Computed values

In2PbMo2O8 (R-3m)
functional: DFT (PBEsol)
hole mass (harmonic mean over directions): 1.466 m_e